DFT results

[r2SCAN+rVV10] MoO2Cl2 adsorbed on the clean La2O3(0001) surface of the hexagonal phase, molecularly adsorbed at 0.83 per nm²: minimum Cl-La distance between adsorbate Cl and surface La = 2.98 Å, minimum O-La distance between adsorbate O and surface La = 2.61 Å, minimum Mo-O distance between adsorbate Mo and surface O = 1.90 Å, largest change in molybdenum-chlorine bond length on adsorption = 0.201 Å, largest change in molybdenum-oxygen bond length on adsorption = 0.048 Å